otherwise hydrogen-terminated Si(110) surface, reaction SiHCl3(g) → SiCl3* + H* (dissociative adsorption) at two bonded surface atoms (bare Si and bare Si), A = 1.25 nm² per surface cell | HSE06-D3(BJ)//r²SCAN+rVV10 with a ωB97M-V cluster correction (remark: not checked against measurements) | energy of adsorption before reaction, with negative values for bound states -0.48 eV | energy of the product relative to the separated reactants -2.34 eV
ZnO(10-10) (wurtzite, P6_3mc, clean surface), etch step CH3F(g) → CH3 (on 1 O) + F (on 2 Zn) (CH3F breaking its C-F bond), simulation cell of 1.34 nm² | rev-vdW-DF2//r²SCAN+rVV10 (remark: not checked against measurements) | energy change on adsorption of the intact reactant (negative if bound) -0.47 eV | E(product) − E(separated reactants) -1.37 eV
GaF3(01-12), fivefold site, ligand transfer F* + AlCl(CH3)2 → CH3* + AlFCl(CH3), which hands CH3 to a top Ga atom (originally bonded to 5 F), surface area of 2.01 nm² per cell | r²SCAN+rVV10 (remark: not checked against measurements) | energy of adsorption before the reaction step (negative if bound) -2.33 eV | ΔEr from isolated reactants to desorbed products -0.39 eV | reaction energy to the adsorbed products, referenced to the separated reactants, excluding desorption -2.82 eV | energy of the desorbed gaseous product relative to its adsorbed state 2.43 eV
a-SiO2 (4.1 OH/nm²), etch step (*O)3SiF + H2(g) → (*O)2SiHF + *OH (H2 breaking the Si-O back bond), attack on the 1.63 Å bond of the Si with pre-reaction bonds to F (1.58 Å) and O (1.60, 1.61, 1.63 Å), in a cell of 1.45 nm² | r²SCAN+rVV10 (remark: not checked against measurements; one patch of a glass that a learned potential made; one site of one small amorphous model; the reference surface relaxed to a lower form; the surface is metastable, as it has a lower form) | energy change on adsorption of the intact reactant (negative if bound) -0.07 eV | E(product) − E(separated reactants) 0.16 eV
hydrogen-terminated germanium (111) with one Ge-H bond per top-layer atom, etch step (*Ge)3GeH + H2O(g) → (*Ge)3Ge(OH) + H2(g) (H2O replacing H), simulation cell of 1.25 nm² | rev-vdW-DF2//r²SCAN+rVV10 (remark: not checked against measurements) | energy change on adsorption of the intact reactant (negative if bound) -0.13 eV | relative energy of the separated products (separated reactants = 0) -0.07 eV | E(adsorbed products) − E(separated reactants) -0.12 eV | energy required to desorb the volatile reaction product 0.05 eV
H-covered 4H-SiC(0001) with bilayer steps, apart from the reacting sites, reaction NH3(g) → NH2* + H* (dissociative adsorption; NH2 goes to the Si atom and H to the C atom) at an atom of a step's edge and the lower terrace's nearest (bare C and bare Si), A = 2.62 nm² per surface cell | rev-vdW-DF2//r²SCAN+rVV10 (remark: not checked against measurements) | energy of adsorption before reaction, with negative values for bound states -0.27 eV | energy of the product relative to the separated reactants -3.97 eV
AlN(10-10) with NH2 on every surface Al and H on every surface N, one per atom, reaction N-H* + SiH(NMe2)3 → N-SiH(NMe2)2* + HNMe2 (first ligand exchange), A = 0.93 nm² per surface cell | r²SCAN+rVV10 (remark: not checked against measurements) | energy of adsorption before reaction, with negative values for bound states -0.73 eV | E_rxn at the most stable site found (separated products vs. separated reactants) -0.48 eV
otherwise hydrogen-terminated Si(110) surface, reaction GeCl2(g) → GeCl2* (addition to dangling bonds; the Ge atom bridges the two sites) at two bonded surface atoms (bare Ge and bare Ge), A = 1.25 nm² per surface cell | HSE06-D3(BJ)//r²SCAN+rVV10 with a ωB97M-V cluster correction (remark: not checked against measurements; one of the step's bonds has already formed) | energy of adsorption before reaction, with negative values for bound states -0.80 eV
fluorinated rutile SnO2(110), with 4.7 terminal F and 4.7 bridging F per nm², etch step *SnF + HF(g) → *SnF-F + H (on 1 O) (HF splitting its H-F bond), simulation cell of 1.29 nm² | HSE06-D3(BJ)//r²SCAN+rVV10 (remark: not checked against measurements; sensitive to the slab's thickness) | energy change on adsorption of the intact reactant (negative if bound) -0.38 eV | E(product) − E(separated reactants) 1.29 eV
ZrO2(-111) (monoclinic phase, bare surface), etch step *ZrF + HF(g) → *ZrF-F + H (on 1 O) (HF splitting its H-F bond; once the site has reacted with 1 HF), surface area of 1.33 nm² per cell | RPBE//r²SCAN+rVV10 (remark: not checked against measurements) | energy of adsorption before the reaction step (negative if bound) -0.63 eV | E(product) − E(separated reactants) -0.77 eV
β-Si3N4(0001) with 6.0 NH2 and 6.0 NH per nm², reaction N-H* + SiMe3(NEt2) → N-SiMe3* + HNEt2 (first ligand exchange), 1.50 nm² cell | RPBE//r²SCAN+rVV10 (remark: not checked against measurements) | energy of adsorption before reaction, with negative values for bound states 0.37 eV | reaction energy after desorption of the gaseous product, relative to the separated reactants 0.00 eV
Si(001)-(2×1):Cl with a single P atom directly beneath the reaction site, reaction SiCl2(g) + Cl* → SiCl3* (insertion in a surface bond) at a surface Si atom, A = 2.36 nm² per surface cell | RPBE//r²SCAN+rVV10 (remark: not checked against measurements) | energy of adsorption before reaction, with negative values for bound states 0.87 eV | energy of the product relative to the separated reactants -0.25 eV
a-InGaZnO4 with 6.9 OH/nm², reaction O-H* + AlMe3 → O-AlMe2* + CH4 (first ligand exchange), A = 1.16 nm² per surface cell | HSE06-D3(BJ)//r²SCAN+rVV10 (remark: not checked against measurements; one patch of a glass that a learned potential made) | energy of adsorption before reaction, with negative values for bound states -1.87 eV | reaction energy after desorption of the gaseous product, relative to the separated reactants -3.03 eV | E_rxn at the most stable site found (separated products vs. separated reactants) -3.23 eV | reaction energy to the adsorbed product state, referenced to the separated reactants, before desorption -3.32 eV | energy needed to release the adsorbed product into the gas phase 0.29 eV
clean Si0.25Ge0.75(001)-2×1, strained to the lattice of Si (−3.0%), reaction AsH3(g) → AsH2* + H* (dissociative adsorption) at the two atoms of one dimer (bare Si and bare Si), 2.36 nm² cell | HSE06-D3(BJ)//r²SCAN+rVV10 (remark: not checked against measurements; one random arrangement of the alloy) | energy of adsorption before reaction, with negative values for bound states -1.12 eV | energy of the product relative to the separated reactants -2.51 eV
a-Ta2O5 with 4.7 OH/nm², reaction O-H* + AlMe3 → O-AlMe2* + CH4 (first ligand exchange), A = 1.27 nm² per surface cell | r²SCAN+rVV10 (remark: not checked against measurements; one patch of a glass that a learned potential made) | energy of adsorption before reaction, with negative values for bound states -1.75 eV | reaction energy after desorption of the gaseous product, relative to the separated reactants -2.94 eV | E_rxn at the most stable site found (separated products vs. separated reactants) -3.28 eV | reaction energy to the adsorbed product state, referenced to the separated reactants, before desorption -3.11 eV | energy needed to release the adsorbed product into the gas phase 0.17 eV
HfO2(001) (monoclinic phase, bare surface), etch step CH3F(g) → CH3 (on 1 O) + F (on 2 Hf) (CH3F breaking its C-F bond), surface area of 1.06 nm² per cell | HSE06-D3(BJ)//r²SCAN+rVV10 (remark: not checked against measurements; the surface is metastable, as it has a lower form) | energy of adsorption before the reaction step (negative if bound) -0.78 eV | E(product) − E(separated reactants) -2.70 eV